Compound; Symmetry; System; Functional; r2SCAN superconducting critical temperature from the anisotropic Eliashberg equations with any spin–orbit coupling (SOC) correction applied [K]
rhombohedral Zr2CO; R-3m; spin-orbit: if heavy; anisotropic Eliashberg theory in r2SCAN; 1.8